Computed values

Crystal, Case, Theory, Remark, Average bond length d_avg of surface N coordinated to 3 metal atoms [Å], Average Bader charge of 3-fold coordinated surface N [e], Average bond length d_avg of surface N coordinated to 4 metal atoms [Å], Average Bader charge of 4-fold coordinated surface N [e]
isolated GaN(10-10) slab of 6 cation planes built from the P6_3mc wurtzite phase, "+2% equibiaxial strain, adsorbate-free", r2SCAN+rVV10, not checked against measurements, 1.86, -1.56, 1.95, -1.60